* Sn3Si2GeC6 (space group Cm): DFT-PBEsol (remark: doubtful: it includes the strain energy of another functional's geometry) formation energy 0.48 eV atom⁻¹
* TiSnSi₂O₈ (space group P3m1): SevenNet-l3i5 (machine-learned potential) formation energy -2.44 eV atom⁻¹
* CrAsBr (space group R3m): PW91 (remark: doubtful: it includes the strain energy of another functional's geometry) formation energy -0.25 eV atom⁻¹
* ordered ZnS₀.₆Te₀.₄ (space group C2): DFT-r2SCAN (remark: doubtful: it includes the strain energy of another functional's geometry) formation energy -0.78 eV atom⁻¹